Calculations on Si-site Rh at a full 60° dislocation in Si (space group Fd-3m) (Burgers vector 1/2⟨110⟩, line along ⟨110⟩, glide plane (111), core structure: glide set, with a 5/7 ring and its core atoms paired along the line, one defect per 15.4 Å of line) with DFT (r2SCAN) (remark: not checked against measurements) yield a charge transition level ε(+1/0) in the bulk, relative to the VBM of 0.43 eV and a charge transition level ε(0/-1) in the bulk, relative to the VBM of 0.72 eV.
With DFT (r2SCAN), we obtain for Be interstitial at a threading edge dislocation in gallium nitride (GaN) (space group P63mc) (Burgers vector 1/3⟨11-20⟩, line along [0001], glide plane (1-100), core structure: 8 ring, one defect per 10.4 Å of line) (remark: not checked against measurements) a +2/+1 charge-state transition energy at the dislocation core, referenced to the bulk valence band edge of 0.62 eV, a +1/0 charge-state transition energy at the dislocation core, referenced to the bulk valence band edge of 0.62 eV, a 0/-1 charge-state transition energy at the dislocation core, referenced to the bulk valence band edge of 1.53 eV and a -1/-2 charge-state transition energy at the dislocation core, referenced to the bulk valence band edge of 1.77 eV.
Calculations on phosphorus replacing silicon at the carbon-core 90° Shockley partial basal dislocation in SiC (space group P63mc) (4H polytype, Burgers vector 1/3⟨1-100⟩, line along ⟨11-20⟩, glide plane (0001), core structure: glide set, with the single-period reconstruction, one defect per 12.3 Å of line) with DFT (r2SCAN) (remark: not checked against measurements) yield a +1/0 charge-state transition energy at the dislocation core, referenced to the bulk valence band edge of 1.78 eV and a 0/-1 charge-state transition energy at the dislocation core, referenced to the bulk valence band edge of 1.96 eV.
Calculations on O_As at the As core of the 30° Shockley partial dislocation in BAs (space group F-43m) (Burgers vector 1/6⟨112⟩, line along ⟨110⟩, glide plane (111), core structure: glide set, with its core atoms paired along the line, one defect per 13.5 Å of line) with HSE06 on r2SCAN geometries (remark: not checked against measurements; includes the potential of a charged line, which depends on the cell; an electronic state is unsure) yield a 0/-1 charge-state transition energy at the dislocation core, referenced to the bulk valence band edge of 0.22 eV and a -1/-2 charge-state transition energy at the dislocation core, referenced to the bulk valence band edge of 1.05 eV.
Calculations on substitutional Ga on the P site at the In-core 30° Shockley partial in indium phosphide (InP) (space group F-43m) (Burgers vector 1/6⟨112⟩, line along ⟨110⟩, glide plane (111), core structure: glide set, with its core atoms paired along the line, one defect per 16.7 Å of line) with DFT (r2SCAN) (remark: not checked against measurements) yield a charge transition level ε(+1/0) in the bulk, relative to the VBM of 0.26 eV, a charge transition level ε(0/-1) in the bulk, relative to the VBM of 0.54 eV and a charge transition level ε(-1/-2) in the bulk, relative to the VBM of 0.87 eV.
With DFT (r2SCAN), we obtain for a vacancy on the As sublattice at the As core of the perfect 60° dislocation in gallium arsenide (GaAs) (space group F-43m) (Burgers vector 1/2⟨110⟩, line along ⟨110⟩, glide plane (111), core structure: glide set, with a 5/7 ring and a single period, one defect per 16.0 Å of line) (remark: not checked against measurements; includes the potential of a charged line, which depends on the cell) a +1/0 charge-state transition energy at the dislocation core, referenced to the bulk valence band edge of 0.31 eV and a 0/-1 charge-state transition energy at the dislocation core, referenced to the bulk valence band edge of 0.41 eV.
With DFT (r2SCAN), we obtain for substitutional Cd on the Al site at a pure-edge threading dislocation (b = a) in aluminum nitride (AlN) (space group P63mc) (Burgers vector 1/3⟨11-20⟩, line along [0001], glide plane (1-100), core structure: 4 ring, one defect per 10.0 Å of line) (remark: not checked against measurements) a 0/-1 charge-state transition energy at the dislocation core, referenced to the bulk valence band edge of 0.92 eV and a charge transition level ε(0/-1) in the bulk, relative to the VBM of 0.66 eV.
With DFT (r2SCAN), we obtain for Lomer edge dislocation with an H interstitial in C (space group Fd-3m) (Burgers vector 1/2⟨110⟩, line along ⟨110⟩, glide plane (001), core structure: 5/7 ring, one defect per 10.1 Å of line) (remark: not checked against measurements; the crystal between the cell's cores is strongly sheared) a +1/0 charge-state transition energy at the dislocation core, referenced to the bulk valence band edge of 0.27 eV, a 0/-1 charge-state transition energy at the dislocation core, referenced to the bulk valence band edge of 2.51 eV, a charge transition level ε(+1/0) in the bulk, relative to the VBM of 1.00 eV and a charge transition level ε(0/-1) in the bulk, relative to the VBM of 3.39 eV.
Calculations on As_Se at the Se core of the 30° Shockley partial dislocation in zinc selenide (ZnSe) (space group F-43m) (dislocation with b = 1/6⟨112⟩ and u = ⟨110⟩ on the (111) slip plane, lowest-energy core found, one defect per 16.0 Å of dislocation) with DFT (r2SCAN) (remark: not checked against measurements; includes the potential of a charged line, which depends on the cell) yield a +1/-1 charge-state transition energy at the dislocation core, referenced to the bulk valence band edge of 1.45 eV.